Calculated properties

Calculations on P on Si's site next to interstitial H in 4H-SiC (P63mc) (on the quasi-cubic site of Si, net spin 0 μB at charge +2 and 1 μB at charge +1, in a metastable form at charge +1) with HISS + one-dimensional multiphonon theory with HSE06 coupling (remark: one charge is never the lowest (negative U); it has rearranged away from the named sites; the pair isn't bound at some charges; one vibration describes it poorly; from an extrapolated curve; near or past the s-wave limit, so it only shows fast capture; such values missed their lab check badly, and real capture can be far faster) yield an electron trapping cross-section at room temperature, direct multiphonon mechanism, trap charge +2 before capture of 1.2e-12 cm².
With transition-state theory on r2SCAN+rVV10, we obtain for GeCl4 adsorbed on methylated amorphous SiO2 as a model for SiOCH, with 2.8 Si–CH3 nm⁻² and 1.4 OH nm⁻² (1.45 nm² surface unit cell, gas-phase pressure of 10 Pa) (remark: not checked against measurements; one patch of a glass that a learned potential made; the slab may have a lower form) a log10(equilibrium coverage) of the molecularly adsorbed species at 250 °C, as a fraction of sites and with reactions neglected of -8.1.